Calculated properties

With r2SCAN molecular dynamics, we obtain for one impact of a neutral 50 eV Ar atom on bare p(2×2)-reconstructed Si₀.₅Ge₀.₅(100) surface with buckled dimers (incident along the normal, aimed at a point 0.1 Å from the highest Si atom, on a line that passes 0.10 Å from Si 0.9 Å below the top and 1.97 Å from Ge 3.1 Å below the top, slab at 0 K) (remark: not checked against measurements; the slab is thin for this impact; one trajectory, not a mean) a kinetic energy of the reflected Ar of 0.98 eV, a share of its energy that the reflected Ar keeps of 2.0 %, a kinetic energy of the Si ejected from the back of 1.98 eV, an exit angle of the Si ejected from the back (from the normal) of 50 degrees, an exit angle of the reflected Ar (from the normal) of 11 degrees and a scattering angle of the reflected Ar (from its incident direction) of 169 degrees. Calculations on one impact of a neutral 50 eV Ar atom on rearranged form of bare β-Si3N4(0001) (incident at 75° from the normal, on a line that passes 0.98 Å from N at the top and 1.38 Å from Si 0.6 Å below the top, slab at 0 K) with r2SCAN molecular dynamics (remark: not checked against measurements; one trajectory, not a mean) yield a kinetic energy of the reflected Ar of 37.64 eV, a share of its energy that the reflected Ar keeps of 75.3 %, an exit angle of the reflected Ar (from the normal) of 75 degrees and a scattering angle of the reflected Ar (from its incident direction) of 31 degrees. Calculations on one impact of a neutral 50 eV Ar atom on dimerized Si(100) (2×1) with a single F chemisorbed on every dimer atom (incident at 75° from the normal, on a line that passes 1.24 Å from F 1.5 Å above the top and 0.74 Å from F 1.5 Å above the top, slab at 0 K) with r2SCAN molecular dynamics (remark: not checked against measurements; one trajectory, not a mean) yield a kinetic energy of the reflected Ar of 42.52 eV, a share of its energy that the reflected Ar keeps of 85.0 %, an exit angle of the reflected Ar (from the normal) of 78 degrees and a scattering angle of the reflected Ar (from its incident direction) of 27 degrees.